DFT results

HISS run on β-trisilicon tetranitride, V_Si–V_N pair, N site type: 3 × Si at mean 1.74 Å, spin polarization 1 μB at q = 0 and 0 μB at q = -1, metastable minimum used for q = 0 finished: offset ΔQ of the potential energy curve minima for charge states 0 and -1 = 0.97 amu^½ Å, largest atomic displacement between the 0 and -1 charge states = 0.10 Å
HSE06 run on baddeleyite-type hafnium(IV) oxide, C_O center, O site type: 3 × Hf at mean 2.08 Å, spin polarization 1 μB at q = +1 and 0 μB at q = 0, metastable minimum used for q = 0 (remark: it has rearranged away from the named sites; one charge is never the lowest (negative U)) finished: offset ΔQ of the potential energy curve minima for charge states +1 and 0 = 5.10 amu^½ Å, largest atomic displacement between the +1 and 0 charge states = 0.50 Å
r2SCAN run on zinc-blende SiGe (F-43m), Se_Si center, alloy with ordered site occupancy, spin-only moment 1 μ_B at charge state +1, 0 μ_B at charge state 0 finished: offset ΔQ of the potential energy curve minima for charge states +1 and 0 = 0.51 amu^½ Å, largest atomic displacement between the +1 and 0 charge states = 0.01 Å
HISS run on elemental silicon (Si), W_i center, μ_tot(q = +1) = 1 μB, μ_tot(q = 0) = 0 μB finished: offset ΔQ of the potential energy curve minima for charge states +1 and 0 = 1.12 amu^½ Å, largest atomic displacement between the +1 and 0 charge states = 0.08 Å
HSE06 run on monoclinic hafnium zirconate (HfZrO4) (Pc), Co_Hf center, μ_tot(q = -1) = 4 μB, μ_tot(q = -2) = 3 μB finished: offset ΔQ of the potential energy curve minima for charge states -1 and -2 = 2.20 amu^½ Å, largest atomic displacement between the -1 and -2 charge states = 0.17 Å
HISS run on quartz (silicon(IV) oxide) (P3221), N_i center, spin state with total moment 1 μB for defect charge -2 and 0 μB for defect charge -3, metastable form of the defect at charge -3 (remark: one charge is never the lowest (negative U); an unsure charge correction) finished: offset ΔQ of the potential energy curve minima for charge states -2 and -3 = 9.95 amu^½ Å, largest atomic displacement between the -2 and -3 charge states = 0.68 Å
HSE06 run on extra hydrogen atom in an interstitial position near the (001) Si/SiO2 boundary (atomistic model 2), 7.3 Å into Si from interface 1, 2 Si bonds at q = +1, 1 Si bonds at q = -1 (remark: one site in one model; its depth differs with its charge; this method missed its lab check; includes rebonding) finished: total mass-weighted displacement, +1/-1 = 4.7 amu^½ Å
HISS run on 4H-carborundum, Cd_Si center, hexagonal Si site, spin moment 1 μB in charge state -1 and 0 μB in charge state -2 finished: offset ΔQ of the potential energy curve minima for charge states -1 and -2 = 0.89 amu^½ Å, largest atomic displacement between the -1 and -2 charge states = 0.06 Å
r2SCAN run on beta-gallium sesquioxide (C2/m), Te_O center, O sublattice position coordinated by 3 Ga atoms, mean separation 1.91 Å, total spin magnetization 1 μB (charge state +3), 0 μB (charge state +2) (remark: one charge is never the lowest (negative U)) finished: offset ΔQ of the potential energy curve minima for charge states +3 and +2 = 4.17 amu^½ Å, largest atomic displacement between the +3 and +2 charge states = 0.33 Å
HSE06 run on Si dangling bond (backed by three O) near the interface of nitrided SiO2 on Si0.75Ge0.25(110) strained to Si, 6.1 Å into the a-SiO2 from interface 1 (remark: one site in one model; this method missed its lab check) finished: total mass-weighted displacement, +1/0 = 3.7 amu^½ Å
HSE06 run on germanium (Ge), Nb_Ge center, μ_tot(q = 0) = 1 μB, μ_tot(q = -1) = 2 μB finished: offset ΔQ of the potential energy curve minima for charge states 0 and -1 = 1.07 amu^½ Å, largest atomic displacement between the 0 and -1 charge states = 0.03 Å
HSE06 run on O vacancy near the interface of SiO2 on the (0001) and (000-1) faces of 4H-SiC, interface 2, 4H-SiC (000-1) (C face)/amorphous SiO2, d = 2.5 Å into the SiO2, site bonded to 2 Si atoms (remark: one site in one model; this method missed its lab check; includes rebonding) finished: total mass-weighted displacement, +2/0 = 13.6 amu^½ Å
HSE06 run on wurtzite GaN (P63mc), interstitial W, net spin 1 μB at charge +5 and 0 μB at charge +4 (remark: an unsure charge correction) finished: offset ΔQ of the potential energy curve minima for charge states +5 and +4 = 1.77 amu^½ Å, largest atomic displacement between the +5 and +4 charge states = 0.11 Å
DD-r2SCAN run on zinc-blende GaAs (F-43m), interstitial Ir, net spin 2 μB at charge +1 and 1 μB at charge 0, in a metastable form at charge +1 (remark: the spin is unsure) finished: offset ΔQ of the potential energy curve minima for charge states +1 and 0 = 5.31 amu^½ Å, largest atomic displacement between the +1 and 0 charge states = 0.32 Å
r2SCAN run on diamond (carbon), Sb_C center, μ_tot(q = +1) = 0 μB, μ_tot(q = 0) = 1 μB (remark: one charge would lose its carrier to a band; depends on the cell's size) finished: offset ΔQ of the potential energy curve minima for charge states +1 and 0 = 0.60 amu^½ Å, largest atomic displacement between the +1 and 0 charge states = 0.05 Å
r2SCAN run on sinoite (disilicon dinitride oxide), V_N center, μ_tot(q = +1) = 0 μB, μ_tot(q = 0) = 1 μB (remark: the same atoms are lower as another defect) finished: offset ΔQ of the potential energy curve minima for charge states +1 and 0 = 3.16 amu^½ Å, largest atomic displacement between the +1 and 0 charge states = 0.39 Å